First-principles data

| compound | functional | net QTAIM charge on the adsorbate [e] | change in work function due to adsorption of one adsorbate per 1.07 nm² [eV] | highest-frequency harmonic mode of the adsorbate [cm-1] |
|---|---|---|---|---|
| Ti(CH3CH(CH3)O)/TiN(100) (N/Ti termination) | rev-vdW-DF2 | 0.19 | -0.21 | 3010 |